Simulation summary

| compound | symmetry | case | method | out-of-plane strain normal to (0001) [%] |
|---|---|---|---|---|
| manganese monotelluride | P6_3/mmc, hexagonal | +1.2% biaxial strain in the (0001) plane | PBEsol | -0.947 |
| hexagonal BaTiO3 | P63/mmc | -2% biaxial strain in the (0001) plane | PBE | 1.086 |
| 2H-CuAlO2 | P63/mmc | -1.2% biaxial strain in the (0001) plane | PBEsol | 0.388 |
| InGaAl2O6 | R3, rhombohedral | +1.5% biaxial strain in the (0001) plane | PBEsol | -1.009 |
| beta-H2CdO2 | - | -1.6% biaxial strain in the (0001) plane | PBE+D3(BJ) | 1.364 |
| GaBN2 | P3m1, trigonal | +0.8% biaxial strain in the (0001) plane | r2SCAN | -0.240 |
| indium gallium zinc oxide | R3m, rhombohedral | -1.6% biaxial strain in the (0001) plane | PBE | 1.484 |
| CdZn5S6 | P3m1, trigonal | +3% biaxial strain in the (0001) plane | PBEsol | -1.898 |
| In2B5AlN8 | P3m1 | -1% biaxial strain in the (0001) plane | PBE | 0.370 |
| alpha-NaS | P-62m | -2% biaxial strain in the (0001) plane | PBE | 0.831 |
| Ga2TeSe | R3m, rhombohedral | -0.75% biaxial strain in the (0001) plane | PBE+D3(BJ) | 0.543 |
| WTi2V2C5 | R3m, rhombohedral | +2.4% biaxial strain in the (0001) plane | PBE | -1.497 |